Simulation summary

Calculations on a 5-layer stack of WSe2 in AbA BcB CaC BcB CbC stacking (stacking order: bottom → top, anions: uppercase) with r²SCAN+rVV10 (remark: not checked against measurements) yield a conduction band minimum relative to the vacuum above (at 0.53 of the way from Γ to K) of -3.807 eV, a share of the conduction band minimum on layer 1 from the bottom of 11 %, a share of the conduction band minimum on layer 2 from the bottom of 22 %, a share of the conduction band minimum on layer 3 from the bottom of 23 %, a share of the conduction band minimum on layer 4 from the bottom of 29 % and a share of the conduction band minimum on layer 5 from the bottom of 14 %.
With rev-vdW-DF2 with spin-orbit coupling, we obtain for a 5-layer stack of MoS2 in AbA CaC AcA CaC AcA stacking (stacking order: bottom → top, anions: uppercase) (remark: not checked against measurements) a conduction band minimum relative to the vacuum above (at 0.53 of the way from Γ to K) of -4.610 eV, a share of the conduction band minimum on layer 1 from the bottom of 5 %, a share of the conduction band minimum on layer 2 from the bottom of 23 %, a share of the conduction band minimum on layer 3 from the bottom of 31 %, a share of the conduction band minimum on layer 4 from the bottom of 31 % and a share of the conduction band minimum on layer 5 from the bottom of 10 %.